{"compound": "V5SnC3", "space_group": "Pmn21", "method": "DFT (PBE)", "shear modulus [GPa]": 107, "modulus of elasticity [GPa]": 271}
{"compound": "monoclinic O7PbV2", "space_group": "C2", "method": "the learned potential PET-OMATPES, at its own relaxed structure and not DFT's", "volume V after geometry optimisation with a machine-learned force field [Å³/atom]": 15.33, "E_f (MLIP energies, MLIP-relaxed geometries) [eV atom⁻¹]": -1.944, "MLIP energy above competing phases (MLIP-relaxed structures) [meV per atom]": 74}
{"compound": "Sr2InTaO6", "space_group": "P21/c", "method": "HSE06 hybrid DFT", "formation energy [eV atom⁻¹]": -2.77}
{"compound": "Na2BaWO5", "space_group": "Ama2", "method": "r2SCAN meta-GGA", "volume per atom [Å³/atom]": 15.8}
{"compound": "monoclinic Li3O4Ru", "space_group": "P2/c", "system": "bands: r2scan", "method": "r2SCAN meta-GGA", "energy width W of the d bands nearest the Fermi level [eV]": 1.30, "largest hopping integral in the frontier d bands [eV]": 0.202, "spread of the on-site energies of the frontier d orbitals [eV]": 0.13}
{"compound": "tetragonal Rh4SbScTi2", "space_group": "I4/mmm", "method": "r2SCAN meta-GGA", "volume per atom [Å³/atom]": 15.7}
{"compound": "monoclinic FeLu2MnO6", "space_group": "P21/c", "method": "r2SCAN meta-GGA", "magnetic moment per atom [μ_B/atom]": 0.40}
{"compound": "trigonal F6TiV", "space_group": "P-31c", "method": "DFT (PBE)", "formation energy [eV atom⁻¹]": -3.12}
{"compound": "MnTcF6", "space_group": "P42nm", "method": "a study of an altermagnet's splitting in HSE06 (with r²SCAN's k-mesh correction)", "remark": "from a coarse k-mesh", "mean AM spin splitting at the HSE06 level [eV]": 0.022}
{"compound": "YCu", "space_group": "Pm-3m", "system": "element: H", "method": "r2SCAN meta-GGA", "computed electronic band gap with the voids filled by H atoms [eV]": 0.00}
{"compound": "hexagonal InPdTm", "space_group": "P-62m", "method": "DFT (PBE)", "bulk modulus [GPa]": 90}
{"compound": "triclinic LiClO3 (lithium chlorate)", "space_group": "P1", "method": "HSE06 hybrid DFT", "computed electronic band gap [eV]": 5.14}